Calculated properties

formula  space group  functional  result
Bi2MnPd3O8  P-1  r²SCAN+U  mean Bi Bader volume 18.1 Å^3; mean Mn Bader volume 7.4 Å^3; mean Pd Bader volume 14.3 Å^3; mean O Bader volume 11.2 Å^3
CaNi$_{4}$Cu  P$\bar{6}$m2  r²SCAN  mean Ca Bader volume 12.3 Å^3; mean Ni Bader volume 14.0 Å^3; mean Cu Bader volume 13.1 Å^3
LaRh$_{2}$O$_{6}$  P$\bar{3}$1m  r²SCAN  mean La Bader volume 19.2 Å^3; mean Rh Bader volume 10.5 Å^3; mean O Bader volume 13.3 Å^3
LaAgAl3  Cmcm  r²SCAN  mean La Bader volume 23.6 Å^3; mean Ag Bader volume 29.2 Å^3; mean Al Bader volume 17.5 Å^3
Ca$_{2}$PdPt$_{3}$Si$_{4}$  P$\bar{4}$m2  r²SCAN  mean Ca Bader volume 12.9 Å^3; mean Pd Bader volume 19.4 Å^3; mean Pt Bader volume 25.6 Å^3; mean Si Bader volume 13.0 Å^3
Sc$_{4}$GeSiN  Cmcm  r²SCAN  mean Sc Bader volume 11.4 Å^3; mean Ge Bader volume 34.0 Å^3; mean Si Bader volume 34.2 Å^3; mean N Bader volume 13.3 Å^3
PaPu$_{4}$O$_{10}$  I4/m  r²SCAN+U  mean Pa Bader volume 15.0 Å^3; mean Pu Bader volume 15.6 Å^3; mean O Bader volume 12.2 Å^3
BaPd3Sn2  P6/mmm  r²SCAN  mean Ba Bader volume 26.9 Å^3; mean Pd Bader volume 22.4 Å^3; mean Sn Bader volume 20.8 Å^3
NaLi2Ni(CO3)(PO4)  P21  r²SCAN+U  mean Na Bader volume 8.0 Å^3; mean Li Bader volume 3.4 Å^3; mean Ni Bader volume 9.2 Å^3; mean C Bader volume 3.4 Å^3; mean P Bader volume 2.8 Å^3; mean O Bader volume 14.9 Å^3
CaBi$_{2}$GaO$_{6}$  R3  r²SCAN  mean Ca Bader volume 11.4 Å^3; mean Bi Bader volume 17.8 Å^3; mean Ga Bader volume 7.5 Å^3; mean O Bader volume 13.8 Å^3
Sc$_{4}$Au$_{5}$Al  P4/mmm  r²SCAN  mean Sc Bader volume 10.9 Å^3; mean Au Bader volume 26.8 Å^3; mean Al Bader volume 9.6 Å^3
LaPdZn$_{3}$  Cmcm  r²SCAN  mean La Bader volume 22.8 Å^3; mean Pd Bader volume 23.1 Å^3; mean Zn Bader volume 17.1 Å^3
marcasite-type ruthenium dinitride  -  r²SCAN  mean Ru Bader volume 11.2 Å^3; mean N Bader volume 7.8 Å^3
YMg$_{14}$Ni  Amm2  r²SCAN  mean Y Bader volume 21.1 Å^3; mean Mg Bader volume 18.3 Å^3; mean Ni Bader volume 52.6 Å^3
Mn$_{3}$Be$_{2}$Si$_{4}$  C2/c  r²SCAN  mean Mn Bader volume 12.4 Å^3; mean Be Bader volume 2.4 Å^3; mean Si Bader volume 13.0 Å^3
Zn2Fe3RhO8  R-3m  r²SCAN+U  mean Zn Bader volume 10.8 Å^3; mean Fe Bader volume 7.5 Å^3; mean Rh Bader volume 11.7 Å^3; mean O Bader volume 11.9 Å^3